Computed values

| formula | system | theory | remark | result |
|---|---|---|---|---|
| bare RuAl(110) | surface Al atom (bonded to 6 Ru and 3 Al, and to 2 C of the adsorbate; 0.3 Å below the adsorbate-free surface's top heavy atom) beside reacted HfCp(NMe2)3 (split into C11H22HfN3 (on Al and Ru) and H (on Ru)), coverage 1.00 per nm² | r²SCAN ΔSCF on r²SCAN+rVV10 geometries | its lab check passed, but had no case like this; other products may be lower | core-level Al 2p3/2 binding-energy shift (relative to the substrate's own line) 0.32 eV; initial-state part of the Al 2p3/2 shift (relative to the substrate's own line) 0.35 eV; final-state (screening) part of the Al 2p3/2 shift (relative to the substrate's own line) -0.03 eV |
| cyclo[CH2CH2CH2CH2CH2] adsorbed on Ru(0001) | - | rev-vdW-DF2 | - | longest C-C bond length within the adsorbate 1.54 Å |